Calculated properties

TaCl$_5$/Ta(110), clean surface, molecular adsorption, coverage 0.81 nm⁻²; r2SCAN+rVV10 (remark: at best metastable, as a reacted form is lower in r2SCAN+rVV10); shortest bond from adsorbate Ta to surface Ta: 2.68 Å; shortest bond from adsorbate Cl to surface Ta: 2.61 Å; largest change in Ta-Cl bond length on adsorption: 0.291 Å
Ta(CH$_3$OH)(CH$_3$O)$_4$N* on the N-terminated ε-TaN(10$\bar{1}$1) surface; rev-vdW-DF2 (remark: some starts fell apart, so it may be short-lived); shortest bond from adsorbate Ta to surface Ta: 3.18 Å; shortest bond from adsorbate O to surface Ta: 2.10 Å; shortest bond from adsorbate N to surface Ta: 2.03 Å; longest Ta-O bond length within the adsorbate: 2.22 Å; longest C-O bond length within the adsorbate: 1.44 Å; Ta-N bond length within the adsorbate: 1.90 Å